First-principles data

## Hf2V2CN2 (space group Imm2)
PBEsol results
enthalpy of formation: -1.06 eV per atom

## Li7P (space group Fm-3m)
r2SCAN results
enthalpy of formation: -0.13 eV per atom

## In3AlN2P2 (space group Cm)
HSE06 results
enthalpy of formation: -0.18 eV per atom

## Ca2GaSbO6 (space group C2/m)
BLYP results
remark: doubtful: it includes the strain energy of another functional's geometry
enthalpy of formation: -2.24 eV per atom

## Mo2Al (space group P63/mmc)
SevenNet-l3i5 (machine-learned potential) results
enthalpy of formation: 0.03 eV per atom

## Ge3SSe2 (space group C2/c)
WC results
remark: doubtful: it includes the strain energy of another functional's geometry
enthalpy of formation: -0.30 eV per atom

## Ag2InGaSSe3 (space group P1)
r2SCAN+D3(BJ)-ATM+SOC results
enthalpy of formation: -0.55 eV per atom

## Sr2ZnSe2F2 (space group P-4m2)
r2SCAN results
enthalpy of formation: -2.72 eV per atom